{"compound": "NbMo2Si3C6", "space_group": "P3m1", "method": "PET-OMat-S (machine-learned potential)", "formation energy per atom [eV atom⁻¹]": 0.10}
{"compound": "KCl3 (potassium trichloride)", "space_group": "R-3m", "method": "RPA@r²SCAN", "remark": "doubtful: it includes the strain energy of another functional's geometry", "formation energy per atom [eV atom⁻¹]": -1.07}
{"compound": "ScAl2GaN4", "space_group": "Cmmm", "method": "RPA@r²SCAN", "formation energy per atom [eV atom⁻¹]": -1.19}
{"compound": "Ca2MgAg4Al3", "space_group": "P-4m2", "method": "MACE-MPA-0 (machine-learned potential)", "formation energy per atom [eV atom⁻¹]": -0.25}
{"compound": "TeSO4", "space_group": "C2/c", "method": "SevenNet-l3i5+D3(BJ) (machine-learned potential)", "formation energy per atom [eV atom⁻¹]": -1.03}
{"compound": "B6Sb", "space_group": "R-3m", "method": "optB88-vdW", "formation energy per atom [eV atom⁻¹]": 0.04}
{"compound": "Rh3Li2", "space_group": "R-3m", "method": "PBEsol", "formation energy per atom [eV atom⁻¹]": -0.01}
{"compound": "YSiGe", "space_group": "P6_3/mmc", "method": "LDA", "remark": "doubtful: it includes the strain energy of another functional's geometry", "formation energy per atom [eV atom⁻¹]": -0.53}
{"compound": "FeAlSi2", "space_group": "Cmcm", "method": "LDA", "remark": "doubtful: it includes the strain energy of another functional's geometry", "formation energy per atom [eV atom⁻¹]": -0.46}
{"compound": "In3AlNP3", "space_group": "Amm2", "method": "GAM", "formation energy per atom [eV atom⁻¹]": 0.20}
{"compound": "Rb2Ag2HfTe4", "space_group": "C2/m", "method": "PET-OMat-S (machine-learned potential)", "formation energy per atom [eV atom⁻¹]": -0.71}
{"compound": "Ti3NbSi2", "space_group": "Cmme", "method": "OFR2", "remark": "doubtful: it includes the strain energy of another functional's geometry", "formation energy per atom [eV atom⁻¹]": -0.67}
{"compound": "WHfS2Te2", "space_group": "P-3m1", "method": "HSE06+D3(BJ)", "remark": "doubtful: it includes the strain energy of another functional's geometry", "formation energy per atom [eV atom⁻¹]": -0.68}
{"compound": "ordered AlP0.375Sb0.625", "space_group": "P3m1", "method": "r2SCAN", "formation energy per atom [eV atom⁻¹]": -0.35}
{"compound": "ScPd4ZnGa2", "space_group": "Immm", "method": "PBEsol", "formation energy per atom [eV atom⁻¹]": -0.71}
{"compound": "TaNiGe", "space_group": "P-62m", "method": "HSE06", "remark": "doubtful: it includes the strain energy of another functional's geometry", "formation energy per atom [eV atom⁻¹]": -0.42}